Q: What does SevenNet-0 (machine-learned potential) give for V5CrSi2 (P-4m2, tetragonal)?
A: The Voigt–Reuss–Hill shear modulus is 56.57 GPa, the Young's modulus E in the Hill approximation is 155.0 GPa, the maximum zone-centre vibrational frequency of the computational cell is 289.6 1/cm, the mixing energy relative to V3Si and Cr3Si in the Pm-3n structure is -19.60 meV/atom, the Poisson's ratio ν_H in the Hill approximation is 0.370 and the polycrystalline longitudinal sound velocity is 6.816 km s⁻¹.

Q: What does MACE-MPA-0 (machine-learned potential) give for ordered Zn0.125Cd0.875Te (P3m1, trigonal)?
A: The Voigt–Reuss–Hill shear modulus is 12.59 GPa, the Young's modulus E in the Hill approximation is 33.69 GPa, the maximum zone-centre vibrational frequency of the computational cell is 151.2 1/cm, the mixing energy relative to CdTe and ZnTe in the P63mc structure is 3.950 meV/atom, the Poisson's ratio ν_H in the Hill approximation is 0.338 and the polycrystalline longitudinal sound velocity is 3.081 km s⁻¹.

Q: What does PET-MAD-S 1.6 (machine-learned potential) give for Ta3NbAs3P (C2, monoclinic)?
A: The Voigt–Reuss–Hill shear modulus is 97.45 GPa, the Young's modulus E in the Hill approximation is 243.8 GPa, the maximum zone-centre vibrational frequency of the computational cell is 344.7 1/cm, the mixing energy relative to Nb4As3P and Ta4As3P in the C2 structure is 1.418 meV/atom, the Poisson's ratio ν_H in the Hill approximation is 0.251 and the polycrystalline longitudinal sound velocity is 5.184 km s⁻¹.

Task: estimate the MACE-MPA-0+D3(BJ) (machine-learned potential) result for KRbSn2O3 (R-3m, rhombohedral).
Answer: Voigt–Reuss–Hill shear modulus 18.14 GPa, Young's modulus E in the Hill approximation 43.85 GPa, C11 73.05 GPa, C12 20.58 GPa, C13 6.13 GPa and C33 34.33 GPa

Q: What does MACE-MPA-0 (machine-learned potential) give for TiVCo2Si2 (Pmn2_1, orthorhombic)?
A: The Voigt–Reuss–Hill shear modulus is 88.11 GPa and the Young's modulus E in the Hill approximation is 229.2 GPa.

Task: estimate the PBE+D3(BJ) result for Sr2HfZrO6 (P4/mmm, tetragonal).
Answer: Voigt–Reuss–Hill shear modulus 96.22 GPa, Young's modulus E in the Hill approximation 240.8 GPa, C11 283.0 GPa, C12 128.4 GPa, C13 72.56 GPa and C33 339.2 GPa

Q: What does MACE-MPA-0 (machine-learned potential) give for La4Te3SO4 (Cm, monoclinic)?
A: The Voigt–Reuss–Hill shear modulus is 20.27 GPa, the Young's modulus E in the Hill approximation is 55.65 GPa, the maximum zone-centre vibrational frequency of the computational cell is 424.2 1/cm, the mixing energy relative to LaSO and LaTeO in the Cmce structure is 6.293 meV/atom, the Poisson's ratio ν_H in the Hill approximation is 0.373 and the polycrystalline longitudinal sound velocity is 3.966 km s⁻¹.

Task: estimate the PET-OMat-S (machine-learned potential) result for Ni3ZnPt2 (C2/m, monoclinic).
Answer: Voigt–Reuss–Hill shear modulus 68.52 GPa, Young's modulus E in the Hill approximation 184.3 GPa, maximum zone-centre vibrational frequency of the computational cell 234.3 1/cm, Poisson's ratio ν_H in the Hill approximation 0.345, polycrystalline longitudinal sound velocity 4.629 km s⁻¹ and transverse sound velocity v_t of the polycrystalline aggregate 2.252 km s⁻¹

Task: estimate the WC result for AlF3 (R-3m, rhombohedral).
Answer: Voigt–Reuss–Hill shear modulus 81.55 GPa, Young's modulus E in the Hill approximation 201.2 GPa, C11 228.7 GPa, C12 59.73 GPa, C13 90.41 GPa and C33 194.2 GPa

Q: What does PBE+D3(BJ) give for Bi2PCl2I (Pmn21)?
A: The Voigt–Reuss–Hill shear modulus is 8.62 GPa, the Young's modulus E in the Hill approximation is 22.62 GPa, the Poisson's ratio ν_H in the Hill approximation is 0.312 and the m_h* (harmonic average over directions) is 0.934 m_0.

Q: What does DFT (PBE) give for GaAlPSb (R3m)?
A: The Voigt–Reuss–Hill shear modulus is 36.98 GPa, the Young's modulus E in the Hill approximation is 92.17 GPa, the C11 is 116.4 GPa, the C12 is 35.45 GPa and the C13 is 28.66 GPa.

Q: What does PET-OMAD-S (machine-learned potential) give for In2Ga2As3Sb (Cm, monoclinic)?
A: The Voigt–Reuss–Hill shear modulus is 26.07 GPa, the Young's modulus E in the Hill approximation is 67.19 GPa, the Poisson's ratio ν_H in the Hill approximation is 0.289, the Vickers hardness predicted by an empirical model is 3.936 GPa, the polycrystalline longitudinal sound velocity is 3.977 km s⁻¹ and the transverse sound velocity v_t of the polycrystalline aggregate is 2.167 km s⁻¹.